DFT results

monoclinic KBeMnF6 (P2_1/m) by PBE+U => average volume per atom 13.2 Å³ per atom
monoclinic Ga3YN4 (Cm) by DFT-r2SCAN => average volume per atom 13.0 Å³ per atom
hexagonal ScB2N3 (P6_3/mmc) by rev-vdW-DF2 => average volume per atom 11.3 Å³ per atom
Nb3WC4 (Pm-3m) by MACE-MPA-0 (machine-learned potential) => average volume per atom 11.2 Å³ per atom